Computed values

We ran r²SCAN+rVV10 on the reaction Hf(NMe2)4 → Hf(NMe2)3* + NMe2* (dissociative adsorption) on GaAs(110) surface without adsorbates (in-plane supercell area 1.35 nm²) and found that its new Hf-As bond length in the product is 2.76 Å and its new N-Ga bond length in the product is 1.87 Å.